When V_O + S near the interface of a-HfO<sub>2</sub> on a-SiO<sub>2</sub> (1.2 Å into the amorphous HfO2 from interface 1) is calculated with TASK (remark: one site in one model; a metastable level in HSE06; the defect moves or rebonds away from this site; includes a wider rearrangement of the stack; the same calculation in HSE06 missed its lab check), the +4/+3 trap level above the valence band edge of amorphous HfO<sub>2</sub> is 2.33 eV.
When interstitial H atom in the vicinity of the a-HfO<sub>2</sub>/a-Al<sub>2</sub>O<sub>3</sub> interface (1.1 Å into the amorphous Al2O3 from interface 1, bonded to 1 O at charge +1, bonded to 1 Al + 1 Hf at charge -1) is calculated with HSE (remark: one site in one model; one charge is only metastable; its depth differs with its charge; this method missed its lab check), the +1/0 trap level above the valence band edge of amorphous HfO<sub>2</sub> is 5.54 eV, the E<sub>C</sub> − E<sub>t</sub> (+1/0, a-HfO<sub>2</sub>) is 0.02 eV, the +1/0 trap level above the valence band edge of amorphous Al<sub>2</sub>O<sub>3</sub> is 5.65 eV and the E<sub>C</sub> − E<sub>t</sub> (+1/0, a-Al<sub>2</sub>O<sub>3</sub>) is -0.21 eV.